Al₃Ru₂ (P3̄m1, No. 164) | DFT (r2SCAN) | density of electronic states g(E) within roughly 0.2 eV on either side of the Fermi level 0.339 states/eV per atom
PbSiGe₆ (I4̄, No. 82), +3% biaxial strain in (001), no Poisson relaxation | optB86b-vdW | density of electronic states g(E) within roughly 0.2 eV on either side of the Fermi level 0.079 states/eV per atom | strain energy Es 16.84 meV/atom | average in-plane stress (σxx + σyy)/2 (tensile > 0) 3.309 GPa
Cd₂Zn₂Se₃Te (R3m, No. 160) | PET-OMAD-S (machine-learned potential) | volume per atom 27 A^3/atom
Pt₃Se₄Te₂ (C2/m, No. 12) | r2SCAN+rVV10 (remark: doubtful: it includes the strain energy of another functional's geometry) | heat of formation -0.4 eV per atom
AuCu3-type YTl3 (Pm-3m) | DFT (r2SCAN) (remark: without LO-TO splitting) | ω_max(Γ) 125 cm-1
PdPt (R3̄m, No. 166) | DFT (r2SCAN) (remark: without LO-TO splitting) | ω_max(Γ) 213 cm-1
KLu₂NbO₆ (R3, No. 146) | HSE03+SOC | K0 125 GPa
K₂GaInO₄ (P2/m, No. 10) | DFT (LDA) | electron effective mass m* 0.30 m_e
CaMoN₂ (P6₃/mmc, No. 194) | DFT-PBEsol (remark: without LO-TO splitting) | ω_max(Γ) 755 cm-1
MgAu₅Al (P4/mmm, No. 123) | r2SCAN+SOC | volume per atom 18 A^3/atom
cubic Cs₂HfBr₆ | mTASK | computed smallest valence-to-conduction band gap at the same k-point 4.817 eV
Na₂LiRhH₆ (Fm3̄m, No. 225) | DFT (LDA) | heat of formation -0.5 eV per atom